First-principles data

When BFe$_{2}$Rh$_{6}$ (Fm-3m) is calculated with r2SCAN with spin–orbit coupling, the μ₀M_spin is 0.88 T. We ran r2SCAN meta-GGA on GeHf (Pnma) and found that its E$_{form}$ is -0.69 eV per atom.